Computed values

HfSiO4 [#216] (under uniaxial strain of +2.4% in the [110] direction) was studied in GW (G₀W₀@PBE), where its computed smallest direct gap equals 7.010 eV.
NbCoNiAl [#216] (under biaxial strain of -1.5% in the (001) plane) was studied in SOGGA11, where its density of states within about 0.2 eV of the Fermi level equals 1.067 states/eV per atom, its mean Fermi velocity equals 1.900 10⁵ m/s, its spin polarisation near the Fermi level equals -25.34 %, its largest spin moment on one atom equals 0.503 μB, its magnetocrystalline anisotropy (positive for an easy axis) equals 0.002 meV/atom and its magnetocrystalline anisotropy per volume (positive for an easy axis) equals 0.020 MJ/m³.
Within BEEF-vdW, Mn6S4SeTe [#8] (at the lattice parameters of Cd6S4SeTe) is found to have a computed band gap of 0.24 eV.
Li2TlGaSe4 [#39] was studied in PBEsol+D3 (remark: doubtful: it includes the strain energy of another functional's geometry), where its energy relative to the I-4 order equals 30.58 meV/atom.
Within r2SCAN+rVV10, KAuCdS2 [#13] is found to have a computed smallest direct gap of 2.767 eV.
Within PBEsol+SOC, Ba2CoNiSb2 [#187] is found to have a density of states within about 0.2 eV of the Fermi level of 1.077 states/eV per atom, a largest spin moment on one atom of 1.119 μB and a largest orbital moment on one atom, in size of 0.155 μB.
La7YO12 [#6] (under biaxial strain of +0.8% in the (001) plane) was studied in HSE06, where its longest distance from La to its first shell of neighbours equals 2.812 Å and its strain normal to the (001) plane equals -0.601 %.
PuCoC2 [#38] was studied in PBEsol (remark: without LO-TO splitting), where its top optical phonon equals 1225 cm⁻¹.